Computed values

Compound & Symmetry & Case & Functional & Remark & Result \\
\hline
polar orthorhombic (Pca21) Hf0.75Zr0.25O2 with Sr on 3.12% of the cation sites and compensating vacancies on 1.56% of the O sites & - & stress-free, one quasi-random Hf23Zr8SrO63 cell, single domain, axis 1 the long one and 3 along the polarization as counted from fluorite & LDA & not checked against measurements & second-order elastic constant C11 402 GPa; second-order elastic constant C22 385 GPa; second-order elastic constant C33 376 GPa; second-order elastic constant C23 129 GPa; second-order elastic constant C13 131 GPa; second-order elastic constant C12 163 GPa \\
α-cristobalite SiO$_{2}$(101) with 4.9 Q³ silanols/nm² & - & Si atom (in C6H18N3Si; bonded to 3 N, and to O of the surface) of the adsorbed product of the step O-H* + SiH(NMe2)3 → O-Si(NMe2)3* + H2, at a coverage of 0.61/nm² & HSE06 ΔSCF on r²SCAN+rVV10 geometries & not checked against measurements; the product may have lower forms & core-level Si 2p3/2 binding-energy shift (relative to Si bonded to H and 3 N in gaseous SiH(NMe2)3) 0.88 eV \\
gas-phase dissociation AlMe(iBu) → Al(iBu) + CH3 & - & - & r²SCAN-D4//ωB97X-D3(BJ) & not checked against measurements & BDE at 0 K 2.08 eV \\
carbon & Fd-3m & F$_\text{C}$ defect, charge state -1, S = 1, approximately C_3v symmetry & PBEsol on HSE06 geometries & - & N↑ − N↓ summed over all C atoms 1.87 electrons; N↑ − N↓ summed over all F atoms 0.13 electrons \\
unsupported 6-cation-layer (100) slab cleaved from ferroelectric o-Hf$_{0.5}$Zr$_{0.5}$O$_{2}$ (Pca21) & - & bare slab strained biaxially to +1.5%, with c as the polar axis and Hf planes alternating with Zr planes & r²SCAN+rVV10 & not checked against measurements; it may have no barrier to the lower form; only metastable; the k-mesh can miss a band edge & ionization energy at the positive polar face 7.26 eV; ionization potential of the negatively polarized surface 7.43 eV; electron affinity of the positive polar surface 3.42 eV; EA (negative polar face) 3.59 eV; theoretical electronic band gap (counting any surface states) 3.83 eV \\
Ti substituting for Si at the coincidence interface of C54 TiSi2(001) with Ru(0001) & - & one antisite atom per 0.79 nm², matched at 1:3 surface cells, rotated by 29.9°, Ru strained by 2% and 1.4%, with a the shortest axis and c the longest & RPBE & not checked against measurements; an idealized interface, with no sites tried inside the Ru & E$_{seg}$ at the most stable segregation site, relative to a substitutional site in bulk TiSi$_{2}$ (negative if bound) -0.70 eV \\
hydroxylated m-HfO$_{2}$(-111) with terminal and bridging OH coverages of 2.3 and 2.3 nm⁻² & - & surface Hf atom (bonded to 6 O, and to O of the adsorbate; 1.6 Å below the adsorbate-free surface's top heavy atom; one of 2 alike) beside the adsorbed product of the step O-Hf(OMe)3* + H2O → O-Hf(OH)(OMe)2* + MeOH (earlier: Hf(OMe)4 monomer binds at O-H and loses OMe as MeOH), at a coverage of 0.76/nm² & r²SCAN on r²SCAN+rVV10 geometries & the product may have lower forms & Hf Bader charge (ground state) 2.67 e; Bader charge of Hf with the core hole (hole charge included) 2.83 e \\
cadmium(II) sulfide & F-43m & coherent twin boundary with (111) as the twin plane, rotation twin & LDA on r²SCAN geometries & - & fault-induced potential step ΔV (electron potential energy), crossing towards the cation face 0.030 eV \\
Ag_5 on TiN(111) with the next N plane completely substituted by O & - & most stable three-dimensional or standing geometry & r²SCAN+rVV10 & an idealized termination & minimum intra-cluster Ag-Ag bond length 2.61 Å; minimum distance to surface O atoms 2.24 Å; q$_{B}$(cluster) 0.82 e; net Hirshfeld spin moment of the cluster 0.0 μ_B; cluster adhesion energy referenced to the unrelaxed gas-phase cluster in its supported shape (positive means bound) 2.71 eV \\
clean CoSi$_{2}$(111) surface with Si–Co–Si trilayer termination & - & surface Si atom (bonded to 3 Co and 3 Si, and to Cl of the adsorbate; 0.1 Å below the adsorbate-free surface's top heavy atom) beside reacted SiMeCl3 (split into CH3Cl2Si (on Co and Si) and Cl (on Co and Si)), at a coverage of 0.91/nm² & r²SCAN on r²SCAN+rVV10 geometries & other products may be lower & Si Bader charge (ground state) 0.91 e; Bader charge of Si with the core hole (hole charge included) -0.03 e \\
amorphous In-Ga-Zn oxide (In:Ga:Zn = 1:2:1) & - & Ga atom (bonded to 4 O; 2.49 Å from the defect) at interstitial H (charge +1; as a hydroxyl; nearest metals Zn at 2.3 Å, Ga at 2.5 Å, In at 2.7 Å, Zn at 2.8 Å and Ga at 3.0 Å) & r2SCAN & such values missed their lab check; a learned potential made the glass; includes a lasting rearrangement of the glass & quadrupole interaction constant C_Q of the ⁷¹Ga nucleus 19.7 MHz; asymmetry parameter η of the electric field gradient tensor 0.63 \\
SiH$_{2}$F* dissociation to SiHF* + H* on Si-terminated RhSi(011), a MnP-type structure indexed with b < a < c & - & - & RPBE//rev-vdW-DF2 & not checked against measurements & reaction energy E$_{rxn}$, non-interacting separate adsorbates -0.18 eV \\
Ag at the Σ19 (331)[1-10] symmetric tilt grain boundary in fcc Cu & - & sitting substitutionally on Cu positions, solute excess counted as 3.59 solute atoms per nm² & r2SCAN & - & minimum Ag–Cu separation 2.50 Å; nearest-neighbor Ag-Ag distance (shortest) 2.53 Å; silver solute charge by Bader partitioning -0.05 e; GB expansion along the plane normal, referenced to the clean GB 0.20 Å \\
H-terminated Si(100)-(2×1) (one H per dimer atom) & - & F atom (in F2S; bonded to S; one of 2 alike) of reacted SF4 (split into F2S (on Si) and 2 × F (on Si)), at a coverage of 0.85/nm² & PBEsol ΔSCF on r²SCAN+rVV10 geometries & its lab check passed, but had no case like this; other products may be lower & F 1s binding energy (referenced to the vacuum level of the adsorbate-free surface, calibrated to one measured line) 689.30 eV \\
dissociative ionization of gaseous ZnI$_{2}$ into ZnI + I⁺ + 2 e⁻ by electron impact & - & - & ωB97M-V//ωB97X-D3(BJ) & not checked against measurements & thermochemical onset at 0 K 13.45 eV \\
beta-trisilicon tetranitride & P6$_{3}$/m & Cr$_\text{Si}$ defect, charge -1, spin 3/2, about Cs symmetry, nucleus: Si with 4 N at 1.66 to 1.74 Å, 2.97 Å from the atom with the most spin, mean of 2 alike & DD-PBE0 on HSE06 geometries & the isotropic part lacks core polarization & Fermi-contact hyperfine coupling a for silicon-29 -6.40 MHz; ²⁹Si dipolar hyperfine coupling T (A∥ = a$_{iso}$ + 2T) 0.47 MHz \\
Si_Hf defect in a free-standing 1T-HfS$_{2}$ monolayer & - & - & HSE06 & - & thermodynamically stable charge state with the Fermi level at mid-gap 0.00 e; q$_{max}$ (stable charge states) 2 e; q$_{min}$ (stable charge states) -1 e \\
scandium trialuminide & Pm-3m & L12 structure, in shear on (111) along [1-10], other stresses relaxed & PBEsol & - & true shear stress at a shear strain of 19.7% 7.74 GPa; true shear stress at a shear strain of 21% 7.72 GPa; true shear stress at a shear strain of 21.9% 7.61 GPa; true shear stress at a shear strain of 22.8% 7.30 GPa; true shear stress at a shear strain of 24.5% 6.17 GPa \\
Ce-substituted Hf$_{0.5}$Zr$_{0.5}$O$_{2}$ with the tetragonal P42/nmc structure and an Ce cation fraction of 9.38% & - & fully relaxed Zr$_{15}$Hf$_{14}$Ce$_{3}$O$_{64}$ supercell, one special quasi-random structure & HSE06 on r²SCAN+rVV10 geometries & not checked against measurements & theoretical electronic band gap (counting any defect levels) 4.12 eV \\
the gas-phase ion-pair formation e⁻ + Hf(SMe)4 → Hf(SMe)3⁺ (rearranged) + SMe⁻ + e⁻ & - & - & r²SCAN-D4//ωB97X-D3(BJ) & not checked against measurements & thermochemical onset at 0 K 8.36 eV \\
the reaction CHNH2* → NH2* + CH* on Si-terminated TaSi2(10-12) & - & - & r²SCAN+rVV10//rev-vdW-DF2 & the same calculation in rev-vdW-DF2 missed its lab check; the surface itself rearranges & transition-state energy relative to the adsorbed reactant 0.93 eV \\
polar orthorhombic Hf$_{0.5}$Zr$_{0.5}$O$_{2}$ (space group 29) with cation-site Mg at 6.25% and compensating O vacancies on 3.12% of the O sublattice & - & (001) thin film under -2% epitaxial strain, equal biaxial, one Hf$_{15}$Zr$_{15}$Mg$_{2}$O$_{62}$ SQS supercell, single-domain, Cartesian 1 along the longest lattice vector of the polar cell, 3 along +P with fluorite as the zero of polarization & r2SCAN & not checked against measurements & effective d$_{33}$ of a film clamped by its substrate, along the film normal 0.50 pm/V \\
gas-phase dissociation Sb(SiMe3)2 → Sb(SiMe3) + SiMe3 & - & - & r²SCAN-D4//ωB97X-D3(BJ) & not checked against measurements & BDE at 0 K 2.38 eV \\
iridium & Fm-3m & unsupported (111) film with a thickness of 1.33 nm, made, 6 ML thick & RPBE on rescaled r²SCAN geometries & - & N(E$_{F}$) 1.21 states/(eV atom) \\
SiCl adsorbed on Si-terminated PtSi(011) (axes b < a < c) & - & - & rev-vdW-DF2 & some starts fell apart, so it may be short-lived & minimum Si(ads)-Si(surf) bond distance 2.41 Å; nearest surface Pt distance from adsorbate Si 2.42 Å; r(Si–Cl) within the adsorbate 2.08 Å \\
reaction of adsorbed SiCl with adsorbed H to form adsorbed HCl and adsorbed Si on rhodium (111) & - & - & r²SCAN+rVV10//rev-vdW-DF2 & the same calculation in rev-vdW-DF2 missed its lab check; only an estimate, as no saddle converged; the slab's lower magnetic state isn't used & ΔE‡ from the separately adsorbed reactants 1.82 eV \\
interstitial H in amorphous In-Zn oxide (In:Zn = 1:3) & - & 153-atom sample no. 6 & HISS + transition-state theory with r²SCAN prefactors & a learned potential made the glass; the activation energy is too high, to judge by measurements; the highest saddle's energy is only estimated & base-10 logarithm of the defect diffusivity in cm²/s at 100 °C in the +1 charge state -20.1; base-10 logarithm of the defect diffusivity in cm²/s at 200 °C in the +1 charge state -16.2; base-10 logarithm of the defect diffusivity in cm²/s at 300 °C in the +1 charge state -13.7; base-10 logarithm of the defect diffusivity in cm²/s at 400 °C in the +1 charge state -11.9 \\
gas-phase reaction ZnH(SiH3) → Zn + SiH4 & - & - & transition-state theory on r²SCAN-D4//PBE0-D3(BJ) & not checked against measurements & log10(k∞/s⁻¹) at 200 °C -13.9; log10(k∞/s⁻¹) at 300 °C -9.1; log10(k∞/s⁻¹) at 400 °C -5.7 \\
the gas-phase ion-pair formation e⁻ + SiFBrI → SiFBr⁺ + I⁻ + e⁻ & - & - & ωB97M-V//ωB97X-D3(BJ) & not checked against measurements & thermochemical onset at 0 K 8.06 eV \\
P42/mnm SnO$_{2}$ with [W_Sn] = 1.7×10²¹ cm⁻³ (6.25% of Sn sites) & - & periodic charge-neutral doping, pristine r2SCAN lattice constants, SOC not included & r2SCAN & not checked against measurements; one dopant per cell can't show mixed charge states; dopant states pin the Fermi level, so the carrier count is an estimate & ratio of free-electron concentration to dopant concentration 0.53 \\
gallium(III) arsenide & - & Cu$_\text{Ga}$ defect, charge -2, defect conc. 1E20 cm-3, w/o free-carrier scattering & HSE06 (partly with r²SCAN force constants) + T-matrix and Boltzmann transport & the same calculation in r2SCAN missed its lab check on dopants that give free carriers; the change in the bonds probably reaches beyond the atoms calculated & lattice thermal conductivity at 300 K with defect scattering from the mass difference only 46.0 W/m·K \\
gas-phase dissociative ionization e⁻ + WO2H(OiPr) → WO2H + OiPr⁺ (rearranged) + 2 e⁻ & - & - & ωB97M-V//ωB97X-D3(BJ) & not checked against measurements & thermochemical onset at 0 K 10.67 eV \\